First-principles data

| Compound | Space group | System | Functional | Average cell edge a reduced to the host unit cell [Å] |
|---|---|---|---|---|
| molybdenum | Im-3m | ordered alloy with vanadium at a site fraction x = 1/16 on the molybdenum sublattice, neutral Mo15V cell of symmetry Pm-3m | RPBE | 3.166 |